DFT results

Task: estimate the DFT-r2SCAN result for YbMg2Sb2 (P-3m1).
Answer: heat of formation -0.85 eV atom⁻¹

Task: estimate the optB88-vdW result for TaWV2Ge2 (P4mm, no. 99).
Answer: heat of formation -0.05 eV atom⁻¹

Q: What does DFT-r2SCAN give for MoCu (P21/m, no. 11)?
A: The heat of formation is 0.18 eV atom⁻¹.

Task: estimate the DFT-r2SCAN result for PdNiCuGa (I-4m2, no. 119).
Answer: heat of formation -0.34 eV atom⁻¹

Task: estimate the optB88-vdW result for SrMgLa2 (Fm-3m, no. 225).
Answer: heat of formation 0.09 eV atom⁻¹

Task: estimate the DFT-PBEsol result for Al3BN2As2 (Cm, no. 8).
Answer: heat of formation -0.55 eV atom⁻¹

Task: estimate the DFT-r2SCAN result for Hf2V3NbN6 (P-6m2).
Answer: heat of formation -1.32 eV atom⁻¹

Q: What does r2SCAN+D3(BJ) give for Mg2SiGeN4 (Pc, no. 7) (remark: doubtful: it includes the strain energy of another functional's geometry)?
A: The heat of formation is -1.11 eV atom⁻¹.

Task: estimate the DFT (LDA) result for LaBiO2S (I4mm, no. 107).
Answer: heat of formation -2.29 eV atom⁻¹

Task: estimate the DFT-PBEsol result for LaY3Ni4 (Cm, no. 8).
Answer: heat of formation -0.38 eV atom⁻¹

Q: What does PET-MAD-S 1.6 (machine-learned potential) give for AgCu2InSe4 (I-42m, no. 121)?
A: The heat of formation is -0.32 eV atom⁻¹.

Task: estimate the PBEsol+D3 result for Hg2Zn2STe3 (Pm, no. 6).
Answer: heat of formation -0.19 eV atom⁻¹

Task: estimate the DFT-HSE06 result for AGSe (P3m1, no. 156) (remark: doubtful: it includes the strain energy of another functional's geometry).
Answer: heat of formation -0.42 eV atom⁻¹
Experiment gives AgGaSe2 (I-42d) a formation enthalpy of -239.4 kJ/mol (298 K, EMF).

Task: estimate the r2SCAN+rVV10 result for Pb2Bi2STe4 (R3m, no. 160).
Answer: heat of formation -0.35 eV atom⁻¹

Task: estimate the DFT-HSE06 result for YTiNO2 (I212121).
Answer: heat of formation -2.88 eV atom⁻¹

Q: What does DFT (LDA) give for Na3Li2I5 (Imm2, no. 44) (remark: doubtful: it includes the strain energy of another functional's geometry)?
A: The heat of formation is -1.46 eV atom⁻¹.

Task: estimate the DFT (LDA) result for LiSb3O4Br2 (Amm2) (remark: doubtful: it includes the strain energy of another functional's geometry).
Answer: heat of formation -1.60 eV atom⁻¹

Q: What does r2SCAN+D3(BJ)-ATM give for Nb4N4SO3 (P1)?
A: The heat of formation is -1.65 eV atom⁻¹.

Task: estimate the DFT-r2SCAN result for Ba4SSe3 (P4/mmm, no. 123).
Answer: heat of formation -2.40 eV atom⁻¹

Task: estimate the revTPSS result for Nb4CN3 (Cmm2, no. 35) (remark: doubtful: it includes the strain energy of another functional's geometry).
Answer: heat of formation -1.03 eV atom⁻¹

Task: estimate the SCAN result for MgPb2SnSeS3 (Pm, no. 6).
Answer: heat of formation -0.76 eV atom⁻¹

Q: What does DFT-HSE06 give for ZrRu3C (Pm-3m, no. 221)?
A: The heat of formation is -0.53 eV atom⁻¹.

Task: estimate the r2SCAN+D4+SOC result for Ga2AlSb3 (C2221) (remark: doubtful: it includes the strain energy of another functional's geometry).
Answer: heat of formation -0.22 eV atom⁻¹

Task: estimate the DFT-PBEsol result for Hg4AsP7 (P1, no. 1).
Answer: heat of formation 0.01 eV atom⁻¹

Task: estimate the r2SCAN+D3(BJ)-ATM result for In3Al4As7 (R3m).
Answer: heat of formation -0.48 eV atom⁻¹

Task: estimate the vdW-DF3-opt1 result for BSH (P21/m, no. 11).
Answer: heat of formation -0.30 eV atom⁻¹

Task: estimate the PET-OMAD-S (machine-learned potential) result for GaAl2As3 (C2221, no. 20).
Answer: heat of formation -0.39 eV atom⁻¹

Q: What does DFT-r2SCAN give for HfSnS3Te (P3m1, no. 156) (remark: doubtful: it includes the strain energy of another functional's geometry)?
A: The heat of formation is -1.00 eV atom⁻¹.

Task: estimate the DFT (LDA) result for ScZr5 (P-62m, no. 189) (remark: doubtful: it includes the strain energy of another functional's geometry).
Answer: heat of formation 0.01 eV atom⁻¹

Q: What does AM05 give for AuP2 (P21/c, no. 14) (remark: doubtful: it includes the strain energy of another functional's geometry)?
A: The heat of formation is -0.05 eV atom⁻¹.

Task: estimate the DFT-PBEsol result for CuPtAl2 (Cmmm, no. 65) (remark: doubtful: it relaxed to a cell whose proportions differ from the given one's by over 8%).
Answer: heat of formation -0.61 eV atom⁻¹

Q: What does DFT-PBEsol give for KBrF2 (P63/mmc, no. 194)?
A: The heat of formation is -1.84 eV atom⁻¹.